Calculated properties

Task: estimate the r2SCAN+rVV10 result for a free-standing (011) slab of polar orthorhombic (Pca21) Hf0.5Zr0.5O2 with 8 cation layers (polar axis c, Hf and Zr in alternate planes, with 1 NH3 taken up on each face per 37 Å² cell) (remark: not checked against measurements; includes the effect of the field from its faces' net charge; it may have no barrier to the lower form; rough, as the bare film leaves this phase; only metastable).
Answer: energy of adsorption on the initially bare film, per NH3 (negative when energetically favoured) -0.587 eV

Q: What does one-shot HSE06 on r2SCAN+rVV10 orbitals and geometries give for a free-standing (011) slab of polar orthorhombic (Pca21) ZrO2 with 12 cation layers (polar axis c, 1×2 cell, with 1 × (O²⁻ added on the positive face and O²⁻ taken off on the negative face) per 76 Å² cell) (remark: not checked against measurements; rough, as the bare film leaves this phase)?
A: The energy change relative to the bare film per pair of surface charges added (negative = favorable) is 2.158 eV.